- TiAg2 (P6/mmm, no. 191), In_Ag defect, 1/18 substitution: PET-OMat-S (machine-learned potential) substitutional energy -0.37 eV
- CaPb2Te3 (Immm, no. 71), (010) facet, thickness t = 12.8 Å: vdW-DF3-opt1 (remark: doubtful: it includes the strain energy of another functional's geometry) surface energy σ 0.34 J/m2
- GaAlNP (Pmc2_1, no. 26), (110) facet, thickness t = 12.1 Å: HISS EA 3.56 eV
- A15 elemental iron, (001) facet, thickness t = 9.4 Å: r2SCAN magnetic moment per atom 2.78 μB per atom
- murdochite-type Mg6MnO8, O_i[0] defect, 30-atom cell, chemical potentials of the pure elements: LDA (remark: doubtful: it includes the strain energy of another functional's geometry) defect formation energy 1.64 eV
- V5Pd (C2/m, no. 12), (110) facet, thickness t = 11.4 Å: HISS (remark: doubtful: it includes the strain energy of another functional's geometry) surface energy σ 2.57 J/m2
- Ir5InGa4 (P4/mmm, no. 123), (110) facet, thickness t = 8.5 Å: PBEsol vacuum work function 5.02 eV
- Mn2Pt3Ni5 (P4/mmm, no. 123), Pd_Ni defect (site 2 of 3), doped with 10% palladium: r2SCAN N(E) within ~0.4 eV of EF 0.799 states/eV per atom, spin polarisation in the vicinity of the Fermi level -45.44 %, total spin magnetic moment of the cell 24.77 μ_B, highest spin moment of any atom 3.858 μ_B
- Mg3Ag2Ga4Al2 (P-3m1), neutral Ga vacancy (10-fold site), 44-atom cell: HSE06 N(E) within ~0.4 eV of EF 0.219 states/eV per atom
- MoPt2 (C2/m, no. 12): PBEsol N(E) within ~0.4 eV of EF 0.590 states/eV per atom
- Cs2Pd2CoS4 (Fmmm, no. 69), O_i[0] defect, 36-atom supercell: GW (G₀W₀@r²SCAN) calculated widest gap in the density of states around EF 1.089 eV, calculated energy separation between the highest filled and lowest empty states 1.089 eV
- Mg2MnIr5B2 (P4/mbm, no. 127), Cu_Ir defect (4-fold site), 1/20 substitution: PBEsol+DMFT (remark: not the ground state) largest long-lived d-shell local moment in the paramagnetic state 3.388 μ_B, maximum short-time (τ = 0) d-shell moment 3.590 μ_B
- BaCaZn (P4/mmm, no. 123), (110) facet, thickness t = 5.5 Å: PBEsol (remark: doubtful) N(E) within ~0.2 eV of EF 1.117 states/eV per atom
- yttrium orthoniobate (YNbO4) (P2/c, no. 13), (010) facet, thickness t = 10.8 Å: r²SCAN+D3(BJ) EA 3.64 eV
- V5Mo2 (C2/m, no. 12), (100) facet, thickness t = 9.0 Å: r2SCAN average nearest-neighbor distance ⟨dNN⟩ 2.489 Å, slab thickness d between the centres of the outermost atoms 7.822 Å, separation of the closest pair of atoms 2.361 Å
- Al4Ga2AsP5 (P1, no. 1): PET-MAD-S 1.6+D3(BJ) (machine-learned potential) V/N 20.6 Å³ per atom